First-principles data

[HSE06] Sc2Te3 in P-1, As substituting for Te (4-fold site), 1 in 18: substitution energy E_sub = 1.50 eV
[r2SCAN+rVV10] triiron tetraoxide in Amm2, No. 38, Sc-for-Fe substitution (site 1 of 2), 1 in 18: substitution energy E_sub = -5.92 eV
[PET-MAD-S 1.6 (machine-learned potential)] AuSb in R-3m, No. 166, Sn-for-Sb substitution, 1 in 14: substitution energy E_sub = -0.08 eV
[r2SCAN] NiB in Cmcm, Se substituting for B, 1 in 12: substitution energy E_sub = 4.54 eV
[SOGGA] Ba8RhAu4 in R-3m, No. 166, Pt-for-Au substitution (site 1 of 2), 1 in 8 (remark: doubtful: it includes the strain energy of another functional's geometry): substitution energy E_sub = 0.20 eV
[HSE06] ordered In0.4Ga0.6N in I-4m2, No. 119, O-for-N substitution (site 2 of 3), 1 in 25 (remark: doubtful: it includes the strain energy of another functional's geometry): substitution energy E_sub = -1.66 eV
[PBEsol] Zr2Ru12Si7 in P-6, No. 174, Na-for-Zr substitution (18-fold site), 1 in 4: substitution energy E_sub = 3.43 eV
[r2SCAN] ScTi2Fe3 in P4/mmm, No. 123, W-for-Ti substitution, 1 in 8: substitution energy E_sub = 0.19 eV